B2GP-PLYP-D3(BJ)//ωB97X-D3(BJ) gives the gas-phase dissociative ionization e⁻ + PtCl(CO) → Pt(CO) + Cl⁺ + 2 e⁻ (remark: not checked against measurements) a thermochemical onset at 0 K of 15.86 eV.

r2SCAN+rVV10 gives a gain peak (mostly the antisymmetric N-C stretch of CH3 bonded to N) in the infrared difference spectrum (after less before, reacting groups only, field normal to the surface, 20 cm-1 line width) of the step O-H* + HfCp(NMe2)3 → O-Hf(C5H5)(NMe2)2* + HNMe2 on alpha-cristobalite SiO2 (101) surface carrying 4.9 × 10¹⁴ single silanols/cm² (1.6 nm² cell) (remark: not checked against measurements; the product may have lower forms) an IR intensity gain per cell, expressed as a single line of equal peak height of 6.9 km/mol.

ωB97M-V//ωB97X-D3(BJ) predicts that the metathesis reaction AlH(CH3)2 + Zn(C2H5)2 → Al(C2H5)(CH3)2 + ZnH(C2H5) in the gas phase (remark: not checked against measurements) has a ΔH_rxn at 298 K of -21.4 kJ mol⁻¹, a reaction free energy ΔG at 100 °C and 1 bar of -21.0 kJ mol⁻¹, a reaction free energy ΔG at 200 °C and 1 bar of -21.3 kJ mol⁻¹, a reaction free energy ΔG at 300 °C and 1 bar of -21.6 kJ mol⁻¹ and a reaction free energy ΔG at 400 °C and 1 bar of -22.1 kJ mol⁻¹.

r2SCAN+rVV10 on rescaled rev-vdW-DF2 geometries predicts that one I atom replacing one Si atom 1.9 Å under the Si-terminated (10-12) face of NbSi2 (remark: the same calculation in rev-vdW-DF2 missed its lab check on pure metals; metastable, as a structure with a displaced host atom lies over 1 eV lower) has an E_sub (I from HI(g) − ½H2(g), Si to Si(s)) of 2.64 eV and an E_segr from a like site at 4.1 Å depth to this site (negative if exothermic) of -0.64 eV.